Calculated properties

Task: estimate the binary-encounter-Bethe (BEB) theory on Hartree-Fock orbitals with an ωB97M-V threshold result for gaseous ZnMe(CH2tBu) (name: methyl(neopentyl)zinc) (remark: not checked against measurements).
Answer: Maxwellian EII rate coefficient at kT_e = 2 eV 4.2e-16 m³/s, Maxwellian EII rate coefficient at kT_e = 3 eV 3.4e-15 m³/s, Maxwellian EII rate coefficient at kT_e = 5 eV 2.3e-14 m³/s and Maxwellian EII rate coefficient at kT_e = 10 eV 1.3e-13 m³/s

Q: What does r²SCAN with HSE06 band edges give for interstitial Pt in rhombohedral LaAlO3 [R-3c] (remark: a lower state may be missing; spin-orbit coupling matters here, and is left out; less sure for a partly filled d or f shell; r2SCAN misplaces the host's 4f levels; the host's gap may be too narrow)?
A: The (2+/0) level relative to the valence band maximum is 3.54 eV and the (2+/0) level's depth below the conduction band minimum is 1.78 eV.